First-principles data

With G0W0@r²SCAN, with spin-orbit coupling where it matters, at 300 K, we obtain for PtS₂ (R3̄m) an electron DOS effective mass (G0W0) of 2.07 m0.